Calculated properties

## amorphous SiO2 surface with an OH density of 4.1 nm⁻², dicarbonyl(cyclopentadienyl)cobalt adsorbed, 1.45 nm² cell, gas at 10 Pa
transition-state theory on r²SCAN+rVV10 results
remark: not checked against measurements; one patch of a glass that a learned potential made; the slab has a lower form
log10 θ_mol,eq (fractional, non-reactive) at 250 °C: -4.9

## hydroxylated w-ZnO(0001) with a bridging OH coverage of 5.6 nm⁻², surface O atom (bonded to 2 Zn, and to In of the adsorbate; 0.2 Å above the adsorbate-free surface's top heavy atom) beside the adsorbed product of the step O-InMe2* + H2O → O-InMe(OH)* + CH4 (earlier: InMe3 binds at O-H and loses Me as CH4), coverage 0.92 per nm²
r²SCAN+rVV10 results
remark: the slab has an unscreened polarization field; the product may have lower forms
distance from O to its nearest bonded Zn neighbour: 1.96 angstrom
largest bonded O–Zn distance: 2.09 angstrom
d(O–In_ads): 2.02 angstrom

## H/Si(001)-(2×1), H-covered everywhere but the reaction site, reaction Si3H8(g) → Si2H5* + SiH3* (dissociative adsorption; Si2H5 goes to the Ge atom and SiH3 to the Si atom) at the two atoms of one dimer (bare Si and bare Ge), 2.36 nm² cell
transition-state theory on HSE06-D3(BJ)//r²SCAN+rVV10 results
remark: r2SCAN+rVV10 missed its lab check on barriers
log10 of the gas-surface reaction rate in s⁻¹ per free site at a reactant gas pressure of 1 Torr and 400 °C: 3.6
log10 of the gas-surface reaction rate in s⁻¹ per free site at a reactant gas pressure of 1 Torr and 600 °C: 2.9
log10 of the gas-surface reaction rate in s⁻¹ per free site at a reactant gas pressure of 1 Torr and 800 °C: 2.5
log10 of the gas-surface reaction rate in s⁻¹ per free site at a reactant gas pressure of 1 Torr and 1000 °C: 2.2
log10 of the rate constant in s⁻¹ from the adsorbed state at 400 °C: 10.1
log10 of the rate constant in s⁻¹ from the adsorbed state at 600 °C: 10.6

## rhombohedral germanium telluride, In-on-Ge substitution
r²SCAN+rVV10 with HSE06 band edges results
remark: a further charge may be stable; this method missed its lab check
maximum stable charge state, q_max: 0.00 e
lowest stable charge state: -1 e